An O atom (bonded to 2 In, 1 Ga and 1 Zn; 3.87 Å from the defect) at an O vacancy holding one H (charge +1; as H on metal; the missing O was bonded to 1 In, 1 Ga and 1 Zn; nearest metals In at 1.9 Å, Ga at 2.3 Å, Zn at 2.4 Å, In at 2.8 Å and In at 3.4 Å) in amorphous InGaZnO4 was studied in r2SCAN meta-GGA (remark: not checked against measurements; a learned potential made the glass; without the cell's charged background, about 0.2 eV higher per unit of positive charge; with the core hole its sign may differ), where its ΔE_B(O 1s, initial state) with respect to the pristine-film O average equals 0.44 eV and its initial-state oxygen 1s core-electron binding energy minus that of the same atom without the defect equals 0.14 eV.